* gas-phase dissociation PhNMe2⁺ → C8H10N (SMILES [CH2]N(C)c1ccccc1) + H⁺, parent molecule: N,N-dimethylaniline: ωB97M-V//ωB97X-D3(BJ) (remark: not checked against measurements) 0 K dissociation energy 10.14 eV